Computed values

Fe3Ir (space group Pmmn) was studied in r2SCAN meta-GGA (remark: doubtful: it relaxed to a cell whose proportions differ from the given one's by over 8%), where its minimum optical phonon frequency ω_min at the Γ point (imaginary modes negative) equals -54.60 cm-1.

Within GGA-PBEsol, Rh2FeHf3 (space group P4/mmm) is found to have a minimum optical phonon frequency ω_min at the Γ point (imaginary modes negative) of 60.80 cm-1.

Within GGA-PBEsol, Zn3CdMgTe5 (space group R3m) is found to have a minimum optical phonon frequency ω_min at the Γ point (imaginary modes negative) of 22.58 cm-1.

Within rVV10, ThOI2 (space group R3m) is found to have a minimum optical phonon frequency ω_min at the Γ point (imaginary modes negative) of 66.52 cm-1.